Simulation summary

crystal; system; theory; remark; EB(Hf 4f7/2) − EB(substrate Hf 4f7/2) [eV]; initial-state component of the Hf 4f7/2 binding energy shift with respect to the substrate line [eV]; final-state contribution to the Hf 4f7/2 core-level shift relative to the substrate peak [eV]
hydroxyl-terminated monoclinic HfO2 (-111) (terminal OH: 2.3 nm⁻², bridging OH: 2.3 nm⁻², H2O: 2.3 nm⁻²); "surface Hf atom (bonded to 6 O, and to F of the adsorbate; 1.8 Å below the adsorbate-free surface's top heavy atom; one of 2 alike) beside reacted XeF2 (split into Xe (with no bond to the surface) and 2 × F (on Hf)), coverage 0.76 per nm²"; r²SCAN ΔSCF on r²SCAN+rVV10 geometries; "its lab check passed, but had no case like this; other products may be lower; less sure for a transition metal in a compound"; 0.18; -0.05; 0.23